## pristine Cu(111), ordered monolayer of the alkyne C10H18 (R-C≡CH → RCC* + ½ H2, R = octyl)
r²SCAN+rVV10 on rev-vdW-DF2 geometries results
remark: this kind of calculation missed its lab check
packing density with the lowest energy per molecule (out of 3.64, 4.55 and 5.21): 3.64 molecules/nm²

## a free-standing (100) film of 6 cation layers cut from antipolar orthorhombic (Pbca) Hf0.5Zr0.5O2, indexed on a 10.0 × 5.2 × 5.1 Å cell, Hf and Zr in alternate planes, at +1.5% biaxial strain, bare
HSE06 on r²SCAN+rVV10 geometries results
remark: this method missed its lab check; the k-mesh can miss a band edge
ionisation energy (from the bulk band edge, mean of both faces): 8.69 eV